Computed values

Calculations on Sr₂Rh₃Sb [P6₃/mmc, #194] with r2SCAN yield an imaginary part of the interband dielectric function at 3 eV of 9.8 and an imaginary part of the interband dielectric function at 5 eV of 6.0.

Calculations on MgPdPtAl [F-43m, #216] with r2SCAN yield an imaginary part of the interband dielectric function at 0.5 eV of 58, an imaginary part of the interband dielectric function at 0.75 eV of 21, an imaginary part of the interband dielectric function at 1 eV of 6.6, an imaginary part of the interband dielectric function at 1.25 eV of 3.2, an imaginary part of the interband dielectric function at 1.5 eV of 2.7 and an imaginary part of the interband dielectric function at 2 eV of 4.9.

With r2SCAN, we obtain for Pr₃InO [Pm-3m, #221] an imaginary part of the interband dielectric function at 3 eV of 7.9 and an imaginary part of the interband dielectric function at 5 eV of 8.3.

Calculations on TaFe4Cu [F-43m] with r2SCAN yield an imaginary part of the interband dielectric function at 0.5 eV of 57, an imaginary part of the interband dielectric function at 0.75 eV of 75, an imaginary part of the interband dielectric function at 1 eV of 47, an imaginary part of the interband dielectric function at 1.25 eV of 45, an imaginary part of the interband dielectric function at 1.5 eV of 37 and an imaginary part of the interband dielectric function at 2 eV of 28.

Calculations on SrMgBi₂ [I4/mmm, #139] with r²SCAN+rVV10 yield an imaginary part of the interband dielectric function at 3 eV of 17 and an imaginary part of the interband dielectric function at 5 eV of 8.1.

With r2SCAN, we obtain for LaRu₂Ga₂ [I4/mmm, #139] an imaginary part of the interband dielectric function at 3 eV of 12 and an imaginary part of the interband dielectric function at 5 eV of 8.0.

Calculations on YIr₃Cu₂ [P6/mmm, #191] with r2SCAN yield an imaginary part of the interband dielectric function at 0.5 eV of 103, an imaginary part of the interband dielectric function at 0.75 eV of 83, an imaginary part of the interband dielectric function at 1 eV of 55, an imaginary part of the interband dielectric function at 1.25 eV of 43, an imaginary part of the interband dielectric function at 1.5 eV of 43 and an imaginary part of the interband dielectric function at 2 eV of 25.

With r2SCAN, we obtain for Hf₃Pd [P4/mmm, #123] an imaginary part of the interband dielectric function at 0.5 eV of 78, an imaginary part of the interband dielectric function at 0.75 eV of 53, an imaginary part of the interband dielectric function at 1 eV of 34, an imaginary part of the interband dielectric function at 1.25 eV of 27, an imaginary part of the interband dielectric function at 1.5 eV of 32 and an imaginary part of the interband dielectric function at 2 eV of 26.

Calculations on FeB-type YNi with r2SCAN yield an imaginary part of the interband dielectric function at 3 eV of 11 and an imaginary part of the interband dielectric function at 5 eV of 4.9.

With r2SCAN, we obtain for CuGeAs₂ [I-42d, #122] an imaginary part of the interband dielectric function at 0.5 eV of 22, an imaginary part of the interband dielectric function at 0.75 eV of 19, an imaginary part of the interband dielectric function at 1 eV of 17, an imaginary part of the interband dielectric function at 1.25 eV of 12, an imaginary part of the interband dielectric function at 1.5 eV of 8.5 and an imaginary part of the interband dielectric function at 2 eV of 6.3.

Calculations on Nb₅Si₃B [P6₃/mcm, #193] with r2SCAN yield an imaginary part of the interband dielectric function at 3 eV of 16 and an imaginary part of the interband dielectric function at 5 eV of 13.

Calculations on Ta3RhPt2 [P4/mmm] with r2SCAN yield an imaginary part of the interband dielectric function at 3 eV of 13 and an imaginary part of the interband dielectric function at 5 eV of 13.

Calculations on PrPd₃S₄ [Pm-3n, #223] with r2SCAN yield an imaginary part of the interband dielectric function at 3 eV of 9.1 and an imaginary part of the interband dielectric function at 5 eV of 8.5.

With r2SCAN, we obtain for Zr2Rh5Ge [Pbam] an imaginary part of the interband dielectric function at 3 eV of 23 and an imaginary part of the interband dielectric function at 5 eV of 12.

Calculations on MgNi₂Si [Pnma, #62] with r2SCAN yield an imaginary part of the interband dielectric function at 3 eV of 10 and an imaginary part of the interband dielectric function at 5 eV of 8.1.

Calculations on ScPt₂Ga [Cmcm, #63] with r2SCAN yield an imaginary part of the interband dielectric function at 3 eV of 11 and an imaginary part of the interband dielectric function at 5 eV of 9.8.